Simulation summary

crystal, symmetry, system, method, remark, result
rock-salt CeO (100), -, -, PBE, -, E_surf 1.05 J/m^2
"SiC: 4H-SiC with 4 C and 1 H added, structure 6c70ca", -, -, our DFT code (PBEsol), -, energy relative to the initial configuration -0.33 eV
A-type NiSi2/Si at a doping level of 3 × 10²⁰/cm³, -, -, our DFT code (LDA), -, electron Schottky barrier 0.312 eV; work of separation 2.73 J/m^2; depth of EF in the slab's own bands 0.00 eV; log₁₀ of the contact resistivity for n-type doping -9.11 Ω cm²; common logarithm of the p-contact specific contact resistance -9.01 Ω cm²
tetragonal MnGeTe2, "P4/mmm, no. 123", -, r²SCAN+rVV10, -, formation energy per atom -0.27 eV atom⁻¹
rhombohedral YGaF6 (01-12), "R-3, no. 148", against: GaAs, "HSE06, with the vacuum from r²SCAN+rVV10", -, HSE06 ionization potential 10.69 eV; EA (HSE06) 1.39 eV
orthorhombic KVO3·H2O, "Pna21, no. 33", -, HSE06, -, computed minimum vertical gap between the valence and conduction bands 4.82 eV
tetragonal Li3Mg2BiTe2, "I-4m2, no. 119", interstitial H atom (H_i), "the study of a defect (r²SCAN, against HSE06's band edges)", -, E_f(defect) at EF = (EV + EC)/2 for the most favorable chemical potentials 1.14 eV; formation energy of H_i⁺ at the VBM 1.09 eV
rhombohedral NaLiMoO4, "R-3, no. 148", -, r²SCAN, -, atomic volume 15.5 A^3/atom
"silicon containing 10^18.7 gallium atoms per cm³, grown in a 10^−1 bar hydrogen atmosphere at 750 °C and then heat-treated at 300 °C", -, -, "HSE (25% exact exchange in Si, 33% in Ge) defect energies with mass action", an upper limit, common logarithm of the compensating charge per cubic centimetre 12
−1 charge state of the NV defect in diamond, -, -, "Our DFT code (PBE, 216 sites)", -, axial ZFS parameter 2320 MHz; dipolar part b of the ¹³C hyperfine tensor at C1 26.3 MHz
orthorhombic LuNiSi3, "Cmmm, no. 65", -, r²SCAN, -, formation energy per atom -0.67 eV atom⁻¹
CH3SiH2N(CH3)2 at 300 °C, -, -, B3LYP-D3(BJ), -, energy at the saddle point on the oxide surface 0.19 eV; reaction energy E_rxn on the oxide substrate -0.70 eV
InAlO3, P63/mmc, -, r²SCAN, -, atomic volume 10.9 A^3/atom
BaAuP, P63/mmc, (10-13) surface, r²SCAN+rVV10, -, E_surf 0.96 J/m^2
hexagonal Pd6SiTe2, "P-62m, no. 189", -, r²SCAN, -, computed energy band gap 0.00 eV
monoclinic TlNbOBr4 (100), "C2, no. 5", -, "HSE06, with the vacuum from r²SCAN+rVV10", -, "HSE06 ionization potential 7.04 eV; E_vac − E_CBM (HSE06, most stable face) 5.26 eV"
GaIn3As4 under −1.5% strain, -, -, "HSE with spin-orbit coupling, exact exchange interpolated by composition", -, energy offset of the lowest satellite valley (X or L) 0.571 eV
trigonal GaAlAsP, "P3m1, no. 156", -, r²SCAN+rVV10, -, crystal density 3.93 g/cm3; formation energy with respect to competing phases 41 meV/atom; cohesive energy per atom 3.89 eV atom⁻¹
cubic ZrOSe, "P213, no. 198", -, r²SCAN, -, atomic volume 16.6 A^3/atom
monoclinic Sc4O4SeS, "P2/m, no. 10", -, r²SCAN, -, optical dielectric constant calculated with r2SCAN 6.14
cubic Pd3SnH, "Pm-3m, no. 221", -, r²SCAN+rVV10, -, magnetic moment per atom 0.00 μB per atom
42 nm As-doped Si (4×10²⁰ cm⁻³) on B-doped Si (1×10¹⁸ cm⁻³) after annealing at 1250 °C for 0.0014 s with 4 times the interstitial concentration, -, -, r²SCAN solubility by mass action in a pair-diffusion simulation, -, activated dopant concentration at the surface 22.9 10¹⁹ cm⁻³
CoAl3O6, Pc, "(010) surface, no spin", r²SCAN, -, E_surf 2.24 J/m^2
monoclinic K3BO3, "P21/c, no. 14", -, HSE06, -, computed minimum vertical gap between the valence and conduction bands 4.83 eV
tetragonal Ho2IrPt, "P4/mmm, no. 123", -, r²SCAN, -, crystal density 14.84 g/cm3; formation energy with respect to competing phases 32 meV/atom; Fermi-level density of states 0.43 per eV per atom
monoclinic TlAsSe2, "P21, no. 4", -, r²SCAN with spin-orbit coupling, -, VBM spin splitting (r2SCAN) 39 meV; Rashba spin-orbit coupling strength at the top of the valence band in r2SCAN 0.93 eV Å; r2SCAN share of the spin texture along one axis near the VBM 100 %; overall proportion of VBM spin polarization along one axis from r2SCAN 100 %; r2SCAN spin splitting at the conduction band minimum 55 meV
tetragonal Sc2Ni2In, "P4/mbm, no. 127", -, PBE, -, magnetic moment per atom 0.00 μB per atom
"BAs:Be (N_Be = 10^18.75 cm⁻³, T_growth = 900 °C, anion share = 0.5)", -, -, "HSE (25% exact exchange, 33% in cubic BN) defect energies in mass action", "in holes, at the solubility limit", log10 of the doping limit in cm⁻³ 19.02
"cadmium-doped GaSe with a dopant concentration of 10^17.7 cm⁻³, annealed at 575 °C after growth at 900 °C, an anion share of 1 and a hydrogen partial pressure of 10^−2 bar", -, -, VASP (PBEsol with hybrid band edges), -, decimal logarithm of the hole number density per cubic centimetre 16.43; thermal ionisation energy of the acceptor 0.177 eV; log₁₀ solid solubility (cm⁻³) 17.95; dopant supersaturation -0.107 eV
ZrCuGeAs, P4/nmm, -, r²SCAN, -, magnetic moment per atom 0.00 μB per atom
SrAl2, P4/nmm, interstitial H, r²SCAN, -, binding energy (BE) of one additional H atom 0.40 eV; effective volume of one added hydrogen atom -2.0 Å3; change in the cell's net magnetic moment due to a single hydrogen interstitial 0.00 Bohr magnetons
orthorhombic Cs4Sb2O5, "Amm2, no. 38", -, r²SCAN, -, atomic volume 28.2 A^3/atom